DFT results

W substituting for Mo (site 2 of 4) in a sheet of TiMo4S8Se2 (1 in 8) was studied in r2SCAN (remark: doubtful), where its electron affinity equals 5.66 eV. The (11-20) surface of CuAlSe2 [R3m] (5.9 Å film) was studied in PBEsol, where its electron affinity equals 5.04 eV. Within HSE06, the (110) surface of CuBO2 [I-42d] (film thickness 12.2 Å) is found to have an electron affinity of 2.80 eV. Within LDA, the (100) surface of La2OSe2 [Cmc21] (film thickness 6.2 Å) is found to have an electron affinity of 2.88 eV. The (010) surface of MgZn2S2Te [Imm2] (10.2 Å film) was studied in MS0, where its electron affinity equals 3.53 eV. A two-dimensional structure of Mg2VBr6 [C2/m] (2 monolayers) was studied in rev-vdW-DF2, where its electron affinity equals 3.55 eV. Within r2SCAN, the (100) surface of SrAu2SiSe4 [I222] (film thickness 16.4 Å) is found to have an electron affinity of 3.80 eV. The (010) surface of ordered Cd0.5Zn0.5S [Cm] (film thickness 9.8 Å) was studied in PBEsol+D3, where its electron affinity equals 3.94 eV. Within WC, the (11-20) surface of ordered CdS0.5Te0.5 [R3m] (film thickness 6.5 Å) is found to have an electron affinity of 3.92 eV. The (11-20) surface of Ga3N2P [P3m1] (film thickness 5.1 Å) was studied in r2SCAN+D3(BJ)-ATM, where its electron affinity equals 4.26 eV. The (100) surface of Pb2CdS3 [Imm2] (film thickness 8.4 Å) was studied in rev-vdW-DF2, where its electron affinity equals 3.82 eV. Within WC, the (110) surface of ordered HgSe0.5Te0.5 [I-42d] (film thickness 9.0 Å) is found to have an electron affinity of 4.31 eV. The (100) surface of NaAg2Cl3 [I4/mmm] (film thickness 7.8 Å) was studied in HSE06, where its electron affinity equals 3.22 eV. The (001) surface of CsAuTe2Se [C2/c] (film thickness 11.4 Å) was studied in EV93, where its electron affinity equals 3.19 eV. A two-dimensional structure of HfZrS2Se2 [C2/m] (3 monolayers) was studied in r2SCAN+rVV10, where its electron affinity equals 5.23 eV. Within HSE06, the (11-20) surface of RbMgRhCl6 [P312] (film thickness 12.5 Å) is found to have an electron affinity of 5.16 eV. A two-dimensional structure of IrSF [P3m1] (2 monolayers) was studied in HISS (remark: doubtful), where its electron affinity equals 3.59 eV. Within r2SCAN+SOC, the (100) surface of CsBi2F7 [Cmmm] (film thickness 10.9 Å) is found to have an electron affinity of 3.68 eV. The (100) surface of KAuTe2 [P4/mbm] (4.0 Å film) was studied in WC, where its electron affinity equals 3.99 eV. Within PBE0@PBE, a two-dimensional structure of tetragonal bismuthyl chloride [P4/nmm] (1L) is found to have an electron affinity of 4.04 eV. Within WC, a neutral vacant hydrogen site (6-fold site) in a sheet of LaH2Cl (72-atom supercell) (remark: doubtful) is found to have an electron affinity of 4.10 eV. Within MS1, a (100) slab of CsVS3 (~10 Å thick, indexed on the ordered crystal's axes, outermost S replaced by Se) is found to have an electron affinity of 3.91 eV. The (010) surface of Bi2InO4F [C2/m] (film thickness 3.4 Å) was studied in vdW-DF-cx, where its electron affinity equals 2.92 eV. Within HSE06, the (001) surface of alpha-BaCu2Se2 (film thickness 16.0 Å) is found to have an electron affinity of 1.83 eV.